Task: estimate the r2SCAN+D3(BJ) result for Ti substituting for Hf (site 2 of 2) in Hf2TaSnS8 (space group P3m1) (1 in 8).
Answer: a-axis length 3.559 Å, unit-cell parameter c 23.54 Å, avg. dopant–NN distance (6 neighbors) 2.450 Å and volume change per atom -0.971 %

Task: estimate the r2SCAN result for InAgLa4 (space group #123).
Answer: N(E) within ~0.2 eV of E_F 1.169 states/eV per atom

Q: What does r2SCAN give for the (100) face of AgAlO2 (silver aluminate) (space group #33) (slab thickness = 10.7 Å)?
A: The ionization energy is 5.46 eV.

Q: What does SCAN+rVV10 give for a 2D form of Zr2Hf2S5Te3 (space group #6) (layer number N = 1)?
A: The ionization energy is 5.19 eV.

Q: What does r2SCAN give for Zn4Cd3MgO8 (space group #6)?
A: The a-axis length is 5.885 Å, the b-axis lattice constant is 3.356 Å and the unit-cell parameter c is 10.81 Å.

Task: estimate the HSE06+D3(BJ) result for a 2D form of V2Se (space group #129) (layer number N = 1).
Answer: theoretical E_gap 0.00 eV

Measurements on Ga0.75Al0.25As (alloy, F-43m) find a band gap of 1.81 eV (film, 300 K, direct, reflectivity).
Task: estimate the HSE06 result for a neutral arsenic vacancy defect (Vac_As) (site 7 of 8) in AlGa3As4 (space group #160) (simulation box of 48 atoms) (remark: doubtful: the k-points may have missed a band edge, or a crossing of bands).
Answer: theoretical max. energy gap near E_F 0.414 eV

Q: What does r2SCAN give for a neutral S-on-Te antisite (site 1 of 6) in Mg2Zn5STe6 (space group R3m) (42-atom cell, from the pure elements)?
A: The formation energy E_f is -1.20 eV.

Q: What does HISS give for the (10-10) AlCo4W surface (space group #164) (slab thickness = 12.0 Å) (remark: doubtful: it includes the strain energy of another functional's geometry)?
A: The surface formation energy is 1.86 J/m2.

Q: What does MACE-MPA-0 (machine-learned potential) give for a neutral Mg-on-In antisite in Mg9In4 (space group I4/m) (39-atom cell, Mg-rich)?
A: The formation energy E_f is 0.01 eV.

Q: What does rVV10 give for Cd substituting for Ga in ScInGa2N4 (space group C2/m) (1 in 8) (remark: doubtful: it includes the strain energy of another functional's geometry)?
A: The substitution energy is 2.26 eV.

Task: estimate the LDA result for Cs2InBiI6 (space group R-3).
Answer: theoretical max. energy gap near E_F 0.913 eV and theoretical gap between the highest occupied and lowest unoccupied levels 0.913 eV